DFT results

formula & symmetry & functional & result \\
\hline
C$_{17}$H$_{12}$Cl$_2$FeO & P$\bar{1}$ & r2SCAN+rVV10 & 2p orbital population per O atom (occupied states) 4.6; occupied O 2p band center relative to the valence band maximum -3.91 eV; 3p orbital population per Cl atom (occupied states) 5.0; occupied Cl 3p band center relative to the valence band maximum -4.21 eV \\
SrIn & Pmma & r²SCAN & 5s orbital population per In atom (occupied states) 1.6; normalized first moment of the occupied In 5s projected density of states about E$_F$ -5.23 eV; 5p orbital population per In atom (occupied states) 2.7; normalized first moment of the occupied In 5p projected density of states about E$_F$ -1.35 eV \\
AgVTeO$_5$ & P2$_1$/c & r²SCAN & 5p orbital population per Te atom (occupied states) 1.8; occupied Te 5p band center relative to the valence band maximum -4.99 eV; 2p orbital population per O atom (occupied states) 4.9; occupied O 2p band center relative to the valence band maximum -3.23 eV \\
Ti2Ni2SnSb & I-42d & r²SCAN & 3d orbital population per Ti atom (occupied states) 2.9; normalized first moment of the occupied Ti 3d projected density of states about E$_F$ -2.63 eV; 3d orbital population per Ni atom (occupied states) 8.9; normalized first moment of the occupied Ni 3d projected density of states about E$_F$ -3.16 eV; 5s orbital population per Sn atom (occupied states) 1.4; normalized first moment of the occupied Sn 5s projected density of states about E$_F$ -8.80 eV \\
C11H16ClNO3 & P-1 & r2SCAN+rVV10 & 2p orbital population per C atom (occupied states) 2.7; occupied C 2p band center relative to the valence band maximum -5.21 eV; 1s orbital population per H atom (occupied states) 0.6; occupied H 1s band center relative to the valence band maximum -6.07 eV; 2p orbital population per O atom (occupied states) 4.9; occupied O 2p band center relative to the valence band maximum -4.77 eV \\
AgGa7Al3 & P3m1 & r²SCAN & 3p orbital population per Al atom (occupied states) 2.0; normalized first moment of the occupied Al 3p projected density of states about E$_F$ -4.29 eV \\
ordered YIn$_{0.8}$Al$_{0.2}$ & P4/mmm & r²SCAN & 4d orbital population per Y atom (occupied states) 2.1; normalized first moment of the occupied Y 4d projected density of states about E$_F$ -2.07 eV; 5s orbital population per In atom (occupied states) 1.2; normalized first moment of the occupied In 5s projected density of states about E$_F$ -5.97 eV; 5p orbital population per In atom (occupied states) 2.2; normalized first moment of the occupied In 5p projected density of states about E$_F$ -2.29 eV \\
ZnBe$_3$O$_4$ & I$\bar{4}$2m & r²SCAN & 3d orbital population per Zn atom (occupied states) 9.9; occupied Zn 3d band center relative to the valence band maximum -4.06 eV; 2p orbital population per O atom (occupied states) 5.1; occupied O 2p band center relative to the valence band maximum -2.89 eV \\
Ba$_4$IrSn & C2/c & r²SCAN & 5p orbital population per Sn atom (occupied states) 4.2; normalized first moment of the occupied Sn 5p projected density of states about E$_F$ -1.14 eV \\
RbPaTiO5 & C2/c & r²SCAN & 3d orbital population per Ti atom (occupied states) 2.0; occupied Ti 3d band center relative to the valence band maximum -2.32 eV; 2p orbital population per O atom (occupied states) 4.8; occupied O 2p band center relative to the valence band maximum -1.74 eV \\
LaPtGa2Al4 & P4/mmm & r²SCAN & 4s orbital population per Ga atom (occupied states) 1.0; normalized first moment of the occupied Ga 4s projected density of states about E$_F$ -7.19 eV; 4p orbital population per Ga atom (occupied states) 2.3; normalized first moment of the occupied Ga 4p projected density of states about E$_F$ -3.10 eV; 3p orbital population per Al atom (occupied states) 2.0; normalized first moment of the occupied Al 3p projected density of states about E$_F$ -3.93 eV \\
Pd7SnGe2 & I4/mmm & r²SCAN & 4d orbital population per Pd atom (occupied states) 9.3; normalized first moment of the occupied Pd 4d projected density of states about E$_F$ -3.34 eV; 5s orbital population per Sn atom (occupied states) 1.4; normalized first moment of the occupied Sn 5s projected density of states about E$_F$ -8.03 eV; 5p orbital population per Sn atom (occupied states) 2.5; normalized first moment of the occupied Sn 5p projected density of states about E$_F$ -4.15 eV \\
Cs$_2$Rb$_2$CdAs$_2$ & R$\bar{3}$m & r2SCAN+rVV10 & 5p orbital population per Cs atom (occupied states) 6.0; occupied Cs 5p band center relative to the valence band maximum -9.41 eV; 4p orbital population per Rb atom (occupied states) 6.0; occupied Rb 4p band center relative to the valence band maximum -12.14 eV; 4d orbital population per Cd atom (occupied states) 9.9; occupied Cd 4d band center relative to the valence band maximum -8.52 eV \\
SrAl$_4$ & I4/mmm & r²SCAN & 3p orbital population per Al atom (occupied states) 2.4; normalized first moment of the occupied Al 3p projected density of states about E$_F$ -3.19 eV \\
LaRhSn$_2$ & Cmcm & r²SCAN & 5s orbital population per Sn atom (occupied states) 1.3; normalized first moment of the occupied Sn 5s projected density of states about E$_F$ -7.76 eV; 5p orbital population per Sn atom (occupied states) 2.7; normalized first moment of the occupied Sn 5p projected density of states about E$_F$ -2.79 eV \\
CaAu$_3$Si$_2$ & C2/m & r²SCAN & 5d orbital population per Au atom (occupied states) 9.6; normalized first moment of the occupied Au 5d projected density of states about E$_F$ -5.20 eV; 3p orbital population per Si atom (occupied states) 3.3; normalized first moment of the occupied Si 3p projected density of states about E$_F$ -3.78 eV \\